Calculated properties

r²SCAN+rVV10 predicts that ScGeTe3 (P-31m) has a G of 17 GPa and an elastic modulus (E) of 42 GPa.

r2SCAN gives Gd2HfN3 (gadolinium hafnium nitride) (P-3m1) a G of 138 GPa and an elastic modulus (E) of 335 GPa.

PBEsol predicts that Zr4ZnGa10Al intermetallic (P4mm) has a G of 77 GPa and an elastic modulus (E) of 187 GPa.

r2SCAN predicts that YNiC2 (Amm2) has a G of 104 GPa and an elastic modulus (E) of 259 GPa.

r2SCAN gives ZnAl2GeN4 (Pc) a G of 117 GPa and an elastic modulus (E) of 294 GPa.

r2SCAN gives SrPd intermetallic (Cmcm) a G of 20 GPa and an elastic modulus (E) of 53 GPa.